DFT results

Tl2UI4Br2 (space group C2/m)
functional: r2SCAN+U
occupation n_5p per I atom: 5.2
I 5p-band center vs. VBM (occupied states): -1.35 eV
occupation n_4p per Br atom: 5.3
Br 4p-band center vs. VBM (occupied states): -2.01 eV